When a (100) film of GaAg2Y8 (approximately 8 Å thick, indexed in the ordered unit cell, with Cd on the outermost Ag sites) is calculated with PBEsol, the density of electronic states g(E) within roughly 0.2 eV on either side of the Fermi level is 1.325 states/eV per atom.